{"compound": "CrBr3(0001) [R-3]/FeSe2(001) [Pnnm] heterostructure", "method": "r2SCAN+rVV10 with HSE06 band edges", "valence offset (film less substrate) [eV]": -1.69, "conduction offset (film less substrate) [eV]": -0.25}
{"compound": "Ho2Au2In", "space_group": "#127", "method": "r2SCAN meta-GGA", "lowest plasmon [eV]": 11.65}
{"compound": "CsLi2Cl3", "space_group": "#60", "system": "electrons as charge carriers", "method": "HSE06+SOC", "highest power factor over relaxation time (with a coefficient of at least 100 microvolt per K, 600 K) [×10¹⁰ W/(m K² s)]": 7.3, "highest power factor over relaxation time (with a coefficient of at least 100 microvolt per K, 900 K) [×10¹⁰ W/(m K² s)]": 14}
{"compound": "VCuAu2", "space_group": "#123", "method": "r2SCAN+SOC", "orbital moments (spins along c, V) [μB]": 0.005, "orbital moments (spins along a, V) [μB]": 0.014}
{"compound": "Zn4InAs3", "space_group": "#166", "system": "p-type transport", "method": "HSE06+SOC", "Seebeck coefficient at 600 K (doping 1e+21 per cm³) [μV/K]": 8}
{"compound": "Gd2CoGe2", "space_group": "#12", "method": "r2SCAN meta-GGA", "states at the Fermi level [per eV per atom]": 0.54}
{"compound": "Nb2O2(SO4)3", "space_group": "Pna21", "system": "Cl on O's site, site 4a at 0.12 0.65 0.23", "method": "r2SCAN with HSE06 band edges", "classical barrier to nonradiative capture (hole capture at charge 0) [eV]": 2.36}
{"compound": "LaNiGeN", "space_group": "P4/nmm", "method": "r2SCAN meta-GGA", "bulk modulus [GPa]": 135}